Simulation summary

Within AM05, Pt3Sc2Ca [#123] (remark: doubtful: it includes the strain energy of another functional's geometry) is found to have a ΔEf of -1.05 eV atom⁻¹. ZrSn3S3Se5 [#8] was studied in r²SCAN+D3(BJ) (remark: doubtful: the gap is so narrow that the bands may be inverted), where its reciprocal of the direction-averaged inverse hole effective mass equals 0.445 m_e.